According to rev-vdW-DF2, Ba1 O1 (P63/mmc) has a V/N of 25.8 A^3/atom.